[r2SCAN meta-GGA] NbB2 (niobium diboride) (space group P6/mmm, hexagonal), F bound to the B vacancy (remark: not checked against measurements; the real crystal is probably full of vacancies, unlike this ideal one): log10 of the vacancy-to-host-atom ratio at which half of the fluorine is trapped at 100 °C = -31.0, log10 of the vacancy-to-host-atom ratio at which half of the fluorine is trapped at 400 °C = -17.6, log10 of the vacancy-to-host-atom ratio at which half of the fluorine is trapped at 800 °C = -11.4
[rev-vdW-DF2] the transition state for diffusion of F into the Ni/Si-terminated NiSi(010) surface, axes b < a < c, the most weakly bound atom of an adsorbed layer of 5.2 F atoms/nm² (3 per cell), with the others left on the surface, between its most stable site on the surface and that up to 2.15 Å deep (remark: the saddle leads to a state with a displaced host atom): maximum displacement d_max of any host atom in response to all F in the supercell = 1.57 Å, energy needed to deform the host lattice to accommodate all F atoms in the cell = 2.31 eV
[r2SCAN meta-GGA] HfB2 (hafnium diboride) (space group P6/mmm, hexagonal), Hf-site Mg (Mg_Hf) (remark: not checked against measurements; may not be converged with the cell's size): Mg impurity formation energy, referenced to bulk Mg and bulk Hf = 2.56 eV
[DD-PBE0 + transition-state theory with r2SCAN prefactors] oxygen vacancy in amorphous indium–gallium–zinc oxide (In:Ga:Zn atomic ratio 1:3:6), site-averaged (remark: a learned potential made the glass; not checked against measurements): log10 vacancy hopping rate [s⁻¹], lowest-Ea jump, charge +2, 100 °C = 2.6, log10 vacancy hopping rate [s⁻¹], lowest-Ea jump, charge +2, 250 °C = 5.6
[rev-vdW-DF2] Ir(111) (clean surface), ordered monolayer of the thiol C6H6S (R-SH → RS* + ½ H2, R = phenyl), grafting density 3.93 molecules/nm², 2 per simulation cell: average number of bonds between adsorbate and surface, Nb = 3 per molecule, average S–Ir bond length (molecule–surface) = 2.54 Å
[HSE06 hybrid DFT] rutile germania (space group P42/mnm, tetragonal), Ge-site Zn (Zn_Ge), charge 0, spin 1, about Cs symmetry, nucleus: O with 3 Ge at 1.89 to 1.90 Å, 2.63 Å from the atom with the most spin, mean of 2 alike: PAW-sphere p spin population of the atom = 0.028 electrons
[HSE06//r2SCAN+rVV10] a single Cr adatom on bare Si(100), with buckled dimers (p(2×2)) (remark: the same calculation in r2SCAN+rVV10 missed its lab check on barriers; the adatom is metastable, as it's lower once it enters or rearranges the surface; probably depends on the cell's size): Ea for hopping along the fast-diffusion direction = 0.425 eV
[r2SCAN+rVV10] W replacing Sc at the coincidence-site interface joining the (111) face of Al3Sc to a graphene bilayer, interfacial area of 0.87 nm² per solute, 3:16 surface-cell matching, rotated 30°, strains of 1.8% and 1.8% applied to the graphene (remark: the same calculation in r2SCAN missed its lab check; an idealized interface, with no sites tried inside the graphene): Rice-Wang change in cleavage work per impurity atom (negative when embrittling), impurity left on the Al3Sc side of the cleaved interface = 0.02 eV, change in Griffith work of interfacial separation due to the solute, per unit area, solute on the Al3Sc free surface after cleavage = 0.00 J/m2